First-principles data

With DFT-PBEsol, we obtain for Mg substituting for Bi in BaAu2Bi4 [P42/mnm] (12.5% Mg) a density of states within about 0.4 eV of the Fermi level of 0.442 states/eV per atom.

With DFT (r2SCAN), we obtain for the (100) surface plane of CuPd$_{2}$La$_{2}$ [Immm] (9.1 Å film) a work function of 2.94 eV.

Calculations on the (100) surface plane of Pt$_{4}$Si [P4/nmm] (3.9 Å film) with BLYP (remark: doubtful) yield a density of states within about 0.2 eV of the Fermi level of 0.731 states/eV per atom.

With PET-OMat-S (machine-learned potential), we obtain for MoTiV$_{2}$O$_{8}$ [Cmm2] a bulk modulus of 206 GPa.

Calculations on VTlCs$_{2}$Se$_{4}$ [I$\bar{4}$2m] with DFT-PBEsol (remark: doubtful) yield a hole mass (harmonic mean over directions) of 1.260 m_e.

With hybrid DFT (HSE06), we obtain for a Cr-for-vanadium substitution ($\mathrm{Cr_{V}}$) in A15 trivanadium silicide [Pm$\bar{3}$n] (16.7% Cr) a density of states within about 0.4 eV of the Fermi level of 0.765 states/eV per atom.

Calculations on Cu$_{4}$Sc$_{3}$Y [P4/mmm] with DFT-PBEsol yield a density of states within about 0.4 eV of the Fermi level of 0.815 states/eV per atom.

Calculations on the (11$\bar{2}$0) surface plane of SnY$_{2}$N [R$\bar{3}$m] (7.0 Å film) with DFT (LDA) (remark: doubtful: it includes the strain energy of another functional's geometry) yield a surface energy of 1.49 J/m2.

Calculations on TmAgSe2 [P212121] with DFT-PBEsol yield a net magnetic moment of 0.45 μB/atom.

With BEEF-vdW, we obtain for MgZr3Pt2PdAl2 [Amm2] a density of states within about 0.2 eV of the Fermi level of 0.579 states/eV per atom.

Calculations on a thin film exposing the (100) face of InIr$_{2}$Ca$_{2}$ (about 10 Å thick (on the ordered crystal's own axes)) with DFT (r2SCAN) yield a density of states within about 0.2 eV of the Fermi level of 0.458 states/eV per atom.

Calculations on a neutral Cs vacancy defect ($\mathrm{v_{Cs}}$) in CrKCs$_{2}$Br$_{6}$ [Fm$\bar{3}$m] (30-atom cell) with DFT-PBEsol yield a net spin moment of the cell of 8 μB and a largest spin moment on one atom of 2.740 μB.

Calculations on Ag3CuCo2Sn2 [R-3m] with DFT-PBEsol yield a density of states within about 0.4 eV of the Fermi level of 0.621 states/eV per atom.

With vdW-DF3-opt1, we obtain for a Ge-for-O substitution ($\mathrm{Ge_{O}}$) in CuO (copper monoxide) [P4$_{2}$/mmc] (5% Ge) a density of states within about 0.4 eV of the Fermi level of 0.506 states/eV per atom.

With DFT (r2SCAN), we obtain for AgPd$_{3}$O$_{6}$ [Cmmm] a density of states within about 0.4 eV of the Fermi level of 0.331 states/eV per atom.

With MS-B86bl, we obtain for an Al-for-Fe substitution ($\mathrm{Al_{Fe}}$) in CuFeTa$_{4}$ [P4/mcc] (1 in 4) (remark: doubtful: it includes the strain energy of another functional's geometry) a substitution energy of 0.12 eV.

Calculations on Ba2NiO4 [I4/mmm] with hybrid DFT (HSE06) (remark: doubtful: it includes the strain energy of another functional's geometry) yield a formation energy of -1.84 eV/atom.

With r²SCAN+SOC, we obtain for a Ni-for-Ge substitution ($\mathrm{Ni_{Ge}}$) in A15 Mo$_{3}$Ge [Pm$\bar{3}$n] (25% Ni) a density of states within about 0.4 eV of the Fermi level of 0.560 states/eV per atom.

With hybrid DFT (HSE06), we obtain for the (110) surface of Ir3Ni [Pmmm] (8.7 Å film) a density of states within about 0.2 eV of the Fermi level of 0.749 states/eV per atom.

Calculations on a neutral Cd vacancy defect ($\mathrm{v_{Cd}}$) in Hg$_{2}$CdTe$_{3}$ [Pmm2] (24-atom cell, from the pure elements) with DFT-PBEsol yield a formation energy of 2.06 eV.

Calculations on a Zr-for-Y substitution ($\mathrm{Zr_{Y}}$) (next to 3 Bi, 2 Ga and 10 Y) in Bi$_{3}$Ga$_{3}$Y$_{10}$ [P$\bar{6}$2m] (1 in 20) with hybrid DFT (HSE06) yield a density of states within about 0.4 eV of the Fermi level of 0.470 states/eV per atom.

Calculations on a thin film exposing the (110) face of BiPdCa (about 7 Å thick, with La for the outermost Ca) with DFT (LDA) yield a work function of 3.83 eV.

With DFT (r2SCAN), we obtain for a neutral Mg vacancy in MgPd5Bi [P4/mmm] (28-atom cell) a density of states within about 0.4 eV of the Fermi level of 0.582 states/eV per atom.

Calculations on neutral interstitial O ($\mathrm{O_{i}}$) in ScSi$_{2}$TaO$_{8}$ [I$\bar{4}$] (24-atom cell, from the pure elements) with DFT-PBEsol yield a formation energy of 2.51 eV.

With DFT (r2SCAN), we obtain for HfSc$_{2}$P$_{2}$ [P4/mbm] a formation energy of -1.31 eV/atom.

With DFT (r2SCAN), we obtain for the (001) surface of AgCuAl [P21/m] (8.2 Å film) a mean distance to the nearest neighbour of 2.562 Å, a distance between the film's outermost nuclei of 6.668 Å and a shortest distance between two atoms of 2.531 Å.

With DFT (r2SCAN), we obtain for HfCu$_{2}$Se$_{2}$S [P2$_{1}$/m] a volume of 20.1 Å³/atom.

Calculations on an As-for-Se substitution ($\mathrm{As_{Se}}$) (site 3 of 3) in ZnCd$_{5}$S$_{3}$Se$_{3}$ [R3] (1 in 12) with DFT-PBEsol (remark: doubtful: the moment doesn't fit the electron count, so bands are partly filled on this k-mesh) yield a theoretical widest gap near the Fermi level of 0.427 eV and a theoretical gap between filled and empty levels of 0.000 eV.

Calculations on the (100) surface plane of CeSF (cerium fluorosulfide) [P4/nmm] (13.6 Å film) with DFT-PBEsol yield a surface energy of 0.84 J/m2.

With PBEsol+DMFT, we obtain for SnMoSe4 [Cm] a largest lasting moment of a d shell in the paramagnet of 0.160 μB, a largest instantaneous moment of a d shell of 1.802 μB and a mass enhancement of the quasiparticles of 1.087.

Calculations on the (11$\bar{2}$0) surface plane of OsFrF$_{6}$ [R$\bar{3}$] (8.1 Å film) with hybrid DFT (HSE06) yield an ionization energy of 8.50 eV.

Calculations on a Re-for-In substitution ($\mathrm{Re_{In}}$) in orthorhombic lanthanum indium oxide (12.5% Re) with DFT (r2SCAN) yield a net spin moment of the cell of 2 μB and a largest spin moment on one atom of 1.195 μB.